DFT results

Crystal  Case  Theory  Remark  Highest occupied electronic level measured from that of the polar Pca2_1 structure, with energies lined up at the anions [eV]  Conduction-band offset relative to the polar Pca21 phase (anion-aligned) [eV]
antipolar orthorhombic (Pbca) HfO2 with Y on 6.25% of the cation sites and compensating vacancies on 1.56% of the O sites, with the dopants filling adjacent cation planes in turn, normal to the polar phase's b axis  stress-free, Hf30Y2O63 cell  HSE06 on r²SCAN+rVV10 geometries  not checked against measurements  -0.12  0.11